{"compound": "bare WC(0001), ending in W", "system": "ordered monolayer of the amine C18H39N (R-NH2 → RNH2*, R = octadecyl), 4.55 molecules per nm², 1 per cell", "method": "rev-vdW-DF2", "no. of gauche bonds in tails [per cell]": 0, "average number of bonds between adsorbate and surface, N_b [per molecule]": 1, "N(molecule)–W(surface) bond length [Å]": 2.32}
{"compound": "bare Ru(10-10)", "system": "ordered monolayer of the amine C12H27N (R-NH2 → RNH2*, R = dodecyl), 4.36 molecules per nm², 1 per cell", "method": "rev-vdW-DF2", "no. of gauche bonds in tails [per cell]": 0, "average number of bonds between adsorbate and surface, N_b [per molecule]": 1, "N(molecule)–Ru(surface) bond length [Å]": 2.22}
{"compound": "bare hexagonal La2O3(0001)", "system": "ordered monolayer of the amine C12H27N (R-NH2 → RNH2*, R = dodecyl), 2.99 molecules per nm², 2 per cell", "method": "rev-vdW-DF2", "no. of gauche bonds in tails [per cell]": 0, "average number of bonds between adsorbate and surface, N_b [per molecule]": 1, "average adsorbate–substrate bond length d(N–La) [Å]": 2.73}